With SOGGA11, we obtain for monoclinic VCr₂Co₃Rh₂ [C2/m] an electronic DOS in a window of about ±0.4 eV centered on the Fermi energy of 1.258 states/eV per atom, an electron spin polarization in an energy window around EF of 5.75 % and a largest local magnetic moment (spin contribution) of 0.238 Bohr magnetons.

Calculations on In_{Bi} in trigonal NiBiTe [P3m1] (1 of 9 replaced) with r2SCAN+SOC yield an electronic DOS in a window of about ±0.4 eV centered on the Fermi energy of 0.450 states/eV per atom.

With r2SCAN+D3(BJ)+SOC, we obtain for Ta substituting for In in rock-salt InAs [Fm-3m] (1 in 16) an electronic DOS in a window of about ±0.4 eV centered on the Fermi energy of 0.432 states/eV per atom.

With r2SCAN+D3(BJ)-ATM, we obtain for a neutral Al-on-Ga antisite in YPt4GaAl2 [R-3m] (32-atom cell) an electronic DOS in a window of about ±0.4 eV centered on the Fermi energy of 0.235 states/eV per atom.

With HSE06, we obtain for a neutral Cu vacancy (next to 5 Al, 2 Cu and 3 Pt) in Pt2Cu3Al4 [P2/m] (36-atom cell) an electronic DOS in a window of about ±0.4 eV centered on the Fermi energy of 0.299 states/eV per atom.

With r2SCAN-L, we obtain for tetragonal SrZn₄Si₃ [P4/mmm] an electronic DOS in a window of about ±0.4 eV centered on the Fermi energy of 0.213 states/eV per atom.

Calculations on a neutral Pt vacancy in V6PtGa [Pm-3] (32-atom cell) with HSE06 yield an electronic DOS in a window of about ±0.4 eV centered on the Fermi energy of 0.870 states/eV per atom.

Calculations on As_{N} (site 4 of 6) in trigonal NbW₆CN₆ [P3m1] (doped with 4.17% arsenic) with PBEsol (remark: doubtful: this method may have relaxed the cell to another structure than the given one) yield an electronic DOS in a window of about ±0.4 eV centered on the Fermi energy of 0.394 states/eV per atom.